DFT results

Q: What does RPBE//rev-vdW-DF2 give for the reaction OH* → H* + O* on Rh(111) precovered with 9.9 O per nm² (1.01 nm² cell) (remark: the layer rearranges into a higher form than its reference, and a lower one may exist; the search may have missed a lower arrangement of the layer)?
A: The reverse reaction barrier with respect to separately adsorbed products is 0.78 eV.

Task: estimate the ωB97M-V/SMD//B3LYP-D4 result for the first transition state in the aqueous cleavage of the Sn-O bond of Sn(CH3)(OH)2-OSn(OH)2CH3 (a cluster model of a tin-oxo resist) by HF2⁻ (3 further explicit waters, etchant at 1 mol/L, a path on which the metal first binds the new group; at this point: Sn-F forms and H transfer).
Answer: Wiberg bond index of the Sn–O bond to the leaving group 0.32 and IAO charge on the leaving O -0.87 e

Q: What does PBEsol give for the band of the C-H stretch of CH2 bonded to two Mo and N (the higher in wavenumber of 2 such; one mode per cell) at the reacting site after the step NMe2* → MeN=CH2* + H* (earlier: NMe2 is adsorbed alone) on adsorbate-free Mo(110) (A_cell = 1.1 nm²) (remark: the product may have lower forms)?
A: The mean bond distance of the stretching bonds is 1.111 Å.

Task: estimate the rev-vdW-DF2 result for atomic H adsorbed on Si-terminated Mo3Si(110) precovered with 3.0 CO per nm² (1.35 nm² cell).
Answer: q_Bader(ads) -0.38 e, Δφ on adsorption 0.00 eV and largest harmonic frequency of the adsorbed species 1227 cm-1

Task: estimate the LAK on r²SCAN geometries result for Si₃Ge in the P-4m2 structure with 2.08% substitution of Si by V (7.5×10²⁰ cm⁻³) (ordered alloy, periodic neutral dopants, site beside 2 Si and 2 Ge, undoped r2SCAN lattice, site symmetry mm2, no SOC) (remark: not checked against measurements; another form is close in energy, and other methods may prefer it).
Answer: calculated band center of the majority-spin V d states within the gap relative to E_VBM 0.54 eV, calculated lower band edge of the majority-channel V d gap level with respect to the VBM 0.44 eV, calculated majority-spin V d gap-level top, E − E_VBM 0.60 eV, filling of the majority-spin V d level in the gap 0.0 % and PDOS weight on V of the majority-spin V-d in-gap state 86 %

Task: estimate the HSE06 result for Fe at the Si position (FeSi) in zinc-blende Si₀.₅Ge₀.₅ (an ordered alloy, charge -2, spin 2, about Td symmetry, nucleus: Ge with 4 Si at 2.40 Å, 8.21 Å from the atom with the most spin, mean of 24 alike).
Answer: net unpaired spin inside the atomic Voronoi polyhedron -0.003 electrons, s-projected spin magnetization within the atom's PAW sphere -0.001 electrons and site-projected net spin of p character (PAW sphere) 0.001 electrons

Task: estimate the LAK ΔSCF on r²SCAN geometries result for a Hf atom (bonded to 7 O at 2.02 to 2.55 Å and 1 Cl at 2.63 Å; bonded to the added Cl; 3.1 Å into the amorphous HfO2 from the electrode's outer plane) at Cl on O's site (1.9 Å into the amorphous HfO2 from the electrode's outer plane) in a stack of amorphous HfO₂ sandwiched between Ti₃AlC(001) electrodes (remark: atoms' shifts narrowly missed their lab check; one small model of the interface; the stack's own moments are left out; without the defect, a final state screened by an electron from the metal, up to 1 eV under the poorly screened one; a final state screened by an electron from the metal, up to 1 eV under the poorly screened one; the frozen core made Hf's shifts 21% too large in test molecules).
Answer: change in the same atom's Hf 4f binding energy on introducing the defect 0.22 eV

Task: estimate the PBEsol result for the band of the Si-O stretch of O bonded to Mg and Si (one mode per cell) at the reacting site after the step Mg-O-H* + HfCl4 → Mg-O-HfCl3* + HCl (earlier: MgCp2 binds at O-H and loses Cp as CpH, then H2O replaces the grafted group's Cp with OH, releasing CpH) on α-cristobalite SiO₂(101) surface with 4.9 single silanol groups per nm² (A_cell = 1.6 nm²) (remark: the product may have lower forms).
Answer: mean bond distance of the stretching bonds 1.579 Å

Q: What does r2SCAN give for a Ga atom (bonded to 5 O; 3.31 Å from the defect) at an O vacancy with one H 5.5 Å away (charge +1; as H on metal; the missing O was bonded to 1 In and 2 Ga; the metals nearest to the vacant site are Ga at 1.8 Å, Ga at 2.1 Å, In at 2.3 Å, Ga at 2.8 Å and Ga at 3.3 Å) in amorphous indium gallium zinc oxide with an atomic ratio of In:Ga:Zn = 2:3:1 (remark: such values missed their lab check; a learned potential made the glass)?
A: The NQCC C_Q for Ga-71 is -15.4 MHz and the EFG tensor asymmetry is 0.82.

Task: estimate the ωB97M-V/SMD//B3LYP-D4 result for Sc–O bond cleavage in ScCl₂(H₂O)-OSc(OH)₂(H₂O) (a cluster model of Sc₂O₃) by HF in aqueous solution (with 3 extra explicit water molecules and 1 M etchant, route where the new group first attaches to the metal) (remark: this method missed its lab check; the metal has fewer neighbors than in many solids, so may react far more easily than its film; the metal may hold too few waters; ωB97M-V's barriers on metals are below measured ones; forms with a further bridge, which can be much lower, were left out).
Answer: Gibbs energy of activation at 25 °C taken as the largest increase from the reactants or any preceding minimum 57.2 kJ mol⁻¹ and log10 of the reaction rate per bond in 1/s from the Eyring equation at 25 °C with 1 M etchant 2.8

Q: What does r²SCAN with half a core hole give for an O atom (of a hydroxyl; neighbours Zn at 2.00 Å (which has 4 O), In at 2.18 Å (6 O), In at 2.26 Å (6 O); H at 1.011 Å; 1.01 Å from the defect) at interstitial H (charge +1; as a hydroxyl; nearest metals Zn at 2.3 Å, In at 2.6 Å, In at 2.7 Å, In at 2.8 Å and In at 2.8 Å) in amorphous indium-zinc oxide (2:1 In:Zn) (convolved with a 1 eV broadening function, energies calibrated on the observed peak of ZnO) (remark: not checked against measurements; a learned potential made the glass)?
A: The O K-edge σ_abs at peak 1 of 2 is 0.86 Mb and the peak absorption cross section at the oxygen K edge (2nd peak out of 2) is 1.61 Mb.

Task: estimate the PBE0-D3(BJ)//ωB97X-D3(BJ) result for the ligand-exchange pathway from Ga(C₂H₅)₂(CH₃) + Al(CH₃)₃ to Ga(C₂H₅)(CH₃)₂ + Al(C₂H₅)(CH₃)₂ in the gas phase (remark: not checked against measurements).
Answer: ΔrH(298 K) 2.6 kJ mol⁻¹

Q: What does r2SCAN give for Bi on Ga's site in zinc-blende GaAs in F-43m (net spin 1 μB at charge +1 and 0 μB at charge 0) (remark: such values missed their lab check)?
A: The PL FWHM (0 K, electron capture, initial charge +1) is 0.11 eV and the FWHM at 0 K of the luminescence from hole capture by a centre of charge 0 is 0.11 eV.

Task: estimate the rev-vdW-DF2//r²SCAN+rVV10 result for the etch step *GaF + HF(g) → *GaF-F + H (on 1 O), where F is shared with Ga (HF splitting its H-F bond; once the site has reacted with 1 HF) on uncovered (010) surface of beta-phase Ga₂O₃ (1.37 nm² slab model) (remark: not checked against measurements; other bonds change too; the surface is metastable, as it has a lower form).
Answer: energy of the same dissociation from the separated reactants to its lowest product found, which may be bonded otherwise than in the equation -1.57 eV

Q: What does r²SCAN+rVV10 give for the W(110)/w-Zn₀.₆₇Mg₀.₃₃O(0001)/W(110) capacitor in short circuit (8 cation planes thick, ordered alloy with zigzag chains of the rarer cation, bcc W strained to fit the film, single domain, planes counted from the interface that the polarization points away from) (remark: not checked against measurements; the electrode is strained by up to 5.7%; an interface reacted)?
A: The out-of-plane polar offset Δz(cation–anion) at cation plane 1 is 0.85 Å, the out-of-plane polar offset Δz(cation–anion) at cation plane 2 is 0.65 Å, the out-of-plane polar offset Δz(cation–anion) at cation plane 3 is 0.63 Å, the out-of-plane polar offset Δz(cation–anion) at cation plane 4 is 0.62 Å, the out-of-plane polar offset Δz(cation–anion) at cation plane 5 is 0.62 Å and the out-of-plane polar offset Δz(cation–anion) at cation plane 6 is 0.61 Å.

Q: What does HSE06 give for interstitial N atom in the vicinity of the a-HfO₂/a-InGaZn₄O₇ interface (0.6 Å into the amorphous HfO2 from interface 2, bonded to 3 O at charge +5, bonded to 1 Hf + 1 In + 1 O + 1 Zn at charge -1) (remark: one site in one model; its depth differs with its charge)?
A: The net magnetic moment (spin only) in charge state +3 is 0.00 μB, the shortest interatomic distance from the N atom to a bonded neighbour, O, charge state +3 is 1.357 Å and the intrinsic atomic orbital (IAO) partial charge of N in charge state +3 is 0.30 e.